orthorhombic Y₆MgAl₅ [Cmmm] by r²SCAN => width of hyperbolic range 0.00 eV, mean interband ε2 from 800 to 2500 nm 18
orthorhombic CaPtSi₂ [Cmcm] by r²SCAN => width of hyperbolic range 0.00 eV, mean interband ε2 from 800 to 2500 nm 21
hexagonal ScZrCd₆ [P-6m2] by r²SCAN => width of hyperbolic range 0.00 eV, mean interband ε2 from 800 to 2500 nm 39
monoclinic SrIn₂Sn₃ [C2/c] by r²SCAN => width of hyperbolic range 0.00 eV, mean interband ε2 from 800 to 2500 nm 69
BaPt2InSn [P21/m] by r²SCAN => width of hyperbolic range 0.00 eV, mean interband ε2 from 800 to 2500 nm 37
orthorhombic Sr₇Pt₃ [Pnma] by r²SCAN => width of hyperbolic range 0.00 eV, mean interband ε2 from 800 to 2500 nm 28
orthorhombic Sc₃Cu₉Ga₂ [Immm] by r²SCAN => width of hyperbolic range 0.00 eV, mean interband ε2 from 800 to 2500 nm 50
hexagonal YScIn [P6₃/mmc] by r²SCAN => width of hyperbolic range 0.00 eV, mean interband ε2 from 800 to 2500 nm 24